Calculated properties

hexagonal ordered W<sub>0.5</sub>Mo<sub>0.5</sub>N (space group P-6m2) was studied in r²SCAN, where its formation energy equals -0.30 eV/atom.
Within MACE-MPA-0 (machine-learned potential), hexagonal VTa<sub>2</sub>N<sub>3</sub> (space group P-62m) is found to have a formation energy of -0.97 eV/atom.
Within MACE-MPA-0 (machine-learned potential), tetragonal TaMoCN (space group P4/mmm) is found to have a formation energy of -0.48 eV/atom.
Within optB88-vdW, CsCl-type RuSi (space group Pm-3m) is found to have a formation energy of -0.41 eV/atom. Measurements on RuSi (phase not stated) find a formation enthalpy of -67 kJ/mol (298 K).
tetragonal Cu<sub>2</sub>CoTi (space group P4mm) was studied in PBEsol, where its formation energy equals -0.12 eV/atom.
rock-salt LaS (space group Fm-3m) was studied in SevenNet-l3i5 (machine-learned potential), where its formation energy equals -2.17 eV/atom. Experiment gives it a formation enthalpy of -456 kJ/mol (298 K).
Within PBE, LiCu2P2 (space group I4/mmm) is found to have a formation energy of -0.33 eV/atom.
Within PBE, tetragonal ordered Ti<sub>0.5</sub>Hf<sub>0.5</sub>C (space group I4<sub>1</sub>/amd) (remark: doubtful: it includes the strain energy of another functional's geometry) is found to have a formation energy of -0.86 eV/atom.
Within PBEsol, InAlSi (space group F-43m) is found to have a formation energy of 0.27 eV/atom.
Within MS2, ε-TaN (space group P-62m) (remark: doubtful: it includes the strain energy of another functional's geometry) is found to have a formation energy of -1.22 eV/atom. In the lab, TaN (phase not stated) shows a formation enthalpy of -58.2 kcal/mol (298 K).
Within PBEsol+D3, tetragonal HgNa<sub>2</sub>S<sub>2</sub> (space group I4/mmm) (remark: doubtful: it includes the strain energy of another functional's geometry) is found to have a formation energy of -0.83 eV/atom.
Within PBEsol, BeWO4 (space group F-43m) is found to have a formation energy of -2.35 eV/atom.
Within PBEsol, AuZnAs (space group F-43m) is found to have a formation energy of 0.10 eV/atom.
hexagonal BP (space group P-6m2) was studied in WC, where its formation energy equals 0.81 eV/atom. In the lab, BP (cubic, F-43m) shows a formation enthalpy of -27.6 kcal/mol (298 K).
cubic ordered Ta<sub>0.75</sub>Nb<sub>0.25</sub>C (space group Pm-3m) was studied in PBEsol, where its formation energy equals -0.67 eV/atom.
tetragonal CaSi<sub>2</sub> (space group I4/mmm) was studied in SCAN, where its formation energy equals 0.11 eV/atom. As measured, CaSi2 (R-3m) has a formation enthalpy of -151.04 kJ/mol.
tetragonal Al<sub>2</sub>InAs<sub>2</sub>Sb (space group I-4m2) was studied in PBEsol, where its formation energy equals -0.23 eV/atom.
InGaAl2N4 (space group I-4) was studied in PW91 (remark: doubtful: it includes the strain energy of another functional's geometry), where its formation energy equals -0.95 eV/atom.
Within PET-MAD-S 1.6 (machine-learned potential), hexagonal CuCaSb (space group P6<sub>3</sub>/mmc) is found to have a formation energy of -0.79 eV/atom.
Within r²SCAN, rhombohedral WVZrC<sub>2</sub> (space group R3m) is found to have a formation energy of -0.47 eV/atom.
Within PBEsol, Na2PdH2 (space group I4/mmm) is found to have a formation energy of -0.26 eV/atom.
Within BLYP, trigonal RuTaCN (space group P3m1) (remark: doubtful: this method may have relaxed the cell to another structure than the given one) is found to have a formation energy of -0.18 eV/atom.
Within MACE-MPA-0 (machine-learned potential), hexagonal AuLuGe (space group P6<sub>3</sub>mc) is found to have a formation energy of -0.79 eV/atom.
calcite LuBO3 (space group R-3c) was studied in r²SCAN, where its formation energy equals -3.35 eV/atom.